OH-terminated SiO$_2$(101) (α-cristobalite, single silanols, 4.9 OH nm⁻²), etch step (*CH2)Si(CH3)3 + HF(g) + NH3(g) → *CH3 + NH3(g) + SiF(CH3)3(g) (HF breaking the last Si-C back bond, with NH3 as the proton's relay), periodic slab with a lateral area of 1.63 nm² / HSE06-D3(BJ)//r2SCAN+rVV10 with a CCSD(T) cluster correction (remark: r2SCAN+rVV10 missed its lab check on barriers; a barrierless path may exist; the saddle covers only part of the step) / activation energy E$_a$ with respect to the adsorbed reactant state: 2.11 eV / E(TS) − E(separated reactants): 0.72 eV / reverse barrier height measured from the adsorbed product state: 2.88 eV